Simulation summary

When SnGe2Se3 [#8] (+1.6% isotropic strain within the (001) plane) is calculated with HSE06@PBE, the theoretical energy gap is 0.45 eV. We ran PBE on cubic lead titanate (at 6 GPa) and found that its theoretical energy gap is 1.60 eV. We ran WC on Mg3Be3Zn2S8 [#12] (at 4 GPa) and found that its theoretical energy gap is 0.86 eV. We ran HSE03 on RbSn2AsBr2 [P-6m2] (on the lattice of RbPb2AsBr2) (remark: doubtful: the step to a band edge, which was taken from another method's bands, may not hold here) and found that its theoretical energy gap is 0.00 eV.